First-principles data

1. diamond cubic Si (Fd-3m), B on Si's site next to interstitial Cr, charge 0, spin 5/2, about C3v symmetry, nucleus: Si with 1 B at 2.07 Å and 3 Si at 2.39 Å, 4.31 Å from the atom with the most spin: DD-PBE0 on HSE06 geometries (remark: the isotropic part lacks core polarization) isotropic HFCC of ²⁹Si -5.51 MHz, axial spin-dipolar term b of the ²⁹Si A-tensor (A∥ = a_iso + 2b) -0.19 MHz